Calculated properties

| Compound | Space group | System | Theory | Remark | Result | experiment |
|---|---|---|---|---|---|---|
| InPt₂Hf₂Sb | No. 122 | - | DFT-PBEsol | without LO-TO splitting | highest Γ-point phonon frequency 191 cm^-1 | - |
| Bi₂ZnF₁₂ | - | 2D sheet | DFT-HSE06 | - | IP 12.19 eV | - |
| sulphotsumoite (Bi₃Te₂S) | - | Nb-on-Bi substitution (Nb_Bi) (next to 3 S), site fraction 1/18 | DFT (LDA) | doubtful: the moment doesn't fit the electron count, so bands are partly filled on this k-mesh | total spin moment per cell 1.784 μ_B; largest atomic spin magnetic moment 0.798 μ_B | - |
| NbTiCr₂N₄ | No. 1 | C-on-N substitution (C_N) (site 5 of 8), site fraction 1/16 | DFT-r2SCAN | - | near-Fermi-level density of states (DOS, window half-width ≈ 0.4 eV) 0.277 states/eV per atom; spin polarization near EF -1.44 %; total spin moment per cell 0.130 μ_B; largest atomic spin magnetic moment 2.578 μ_B | - |
| BiAgCa | No. 186 | (101̄0) face, t_film = 16.7 Å | DFT (LDA) | - | work function Φ 4.29 eV | - |
| AlCuAg₂ | No. 99 | - | DFT-PBEsol | - | bulk elastic modulus 125 GPa | - |
| Ga₇N₂P₅ | No. 119 | - | MACE-MPA-0 (machine-learned potential) | - | Voigt–Reuss–Hill shear modulus 41.02 GPa; Young's modulus (Voigt–Reuss–Hill average) 106.2 GPa; C11 155.6 GPa; C12 48.31 GPa; C13 65.43 GPa; C33 110.8 GPa | - |
| Al₂Ga₃B₃P₈ | No. 16 | neutral Al-on-B antisite (Al_B) (site 1 of 3), 32-atom supercell, referenced to the pure elements | r²SCAN+SOC | - | ΔEf -1.77 eV | - |
| TlNdS₂ | No. 166 | - | PBEsol+SOC | - | magnetic moment per atom 0.74 μ_B/atom | - |
| β-diarsenic tritelluride | - | Zr-on-Te substitution (Zr_Te) (6-fold site), site fraction 1/21 | MN12-SX | doubtful: the k-points may have missed a band edge, or a crossing of bands | computed maximum gap around the Fermi energy 0.580 eV; computed energy gap between occupied and unoccupied states 0.580 eV | undoped As2Te3 (amorphous): optical gap 0.82 eV (298 K, Tauc extrapolation, quadratic law, optical absorption) |
| Cu₄Pt₃ | No. 139 | - | DFT-PBEsol | - | formation energy -0.09 eV per atom | - |
| Ga₅Ir₆Fe | No. 12 | Ni-on-Ir substitution (Ni_Ir) (next to 1 Fe and 7 Ga), site fraction 1/12 | optB88-vdW | - | near-Fermi-level density of states (DOS, window half-width ≈ 0.4 eV) 0.549 states/eV per atom; spin polarization near EF -34.34 %; total spin moment per cell 7.335 μ_B; largest atomic spin magnetic moment 3.114 μ_B | - |
| TcBr3 | Pmmn | - | PBEsol+DMFT | - | largest persistent d-electron local moment in the paramagnet 1.072 μ_B; highest instantaneous on-site magnetic moment of the d electrons 1.795 μ_B | - |
| BaSrAg4Sn2S4Se4 | P2 | - | SCAN+rVV10 | - | computed bandgap energy 0.42 eV | - |
| Pt₂Fe | No. 141 | (001) face, t_film = 11.5 Å | DFT (LDA) | - | magnetic moment per atom 1.26 μ_B/atom | - |
| RhRuHf₂ | No. 123 | - | DFT-PBEsol | - | C13 174.8 GPa; C33 255.1 GPa; C44 72.88 GPa; Poisson's ratio (Voigt–Reuss–Hill average) 0.359; speed of sound (longitudinal, polycrystalline) 4.552 km/s; transverse sound velocity vt of the polycrystalline aggregate 2.132 km/s | - |
| Fe4ZnGa | C2/m | - | DFT-HSE06 | - | near-Fermi-level density of states (DOS, window half-width ≈ 0.2 eV) 0.335 states/eV per atom; spin polarization near EF -22.61 %; largest atomic spin magnetic moment 2.837 μ_B | - |
| Ga₂YSb | No. 123 | neutral Y monovacancy (V_Y), 32-atom supercell, referenced to the pure elements | r²SCAN+D3(BJ)+SOC | doubtful: it includes the strain energy of another functional's geometry | ΔEf 2.89 eV | - |
| HfTl₂Br₂I₄ | No. 12 | - | N12-SX | - | computed smallest valence-to-conduction band gap at the same k-point 3.122 eV; hole conductivity effective mass (directional harmonic mean) 1.209 m_e | - |
| HfCu4Zn4 | I4/mmm | (100) surface, 4.2 Å film | DFT-r2SCAN | - | γ_surf 1.61 J m⁻² | - |
| Pd2AuSnSb | P3m1 | Pb substituting for Sn, 1 in 6 | mBEEF | doubtful: it includes the strain energy of another functional's geometry | ΔE_sub 0.63 eV | - |
| Cu₄Ag₂Ni | No. 107 | - | DFT-r2SCAN | - | length of lattice vector a 2.791 Å; cell length c 23.27 Å | - |
| WTaN | No. 156 | neutral N monovacancy (V_N), supercell of 27 atoms | DFT-PBEsol | - | near-Fermi-level density of states (DOS, window half-width ≈ 0.4 eV) 0.512 states/eV per atom | - |
| Ta3Nb3AsP5 | Cm | neutral Ta vacancy (site 1 of 3), 36-atom cell | MS-B86bl | - | total spin moment per cell 0.954 μ_B; largest atomic spin magnetic moment 0.087 μ_B | - |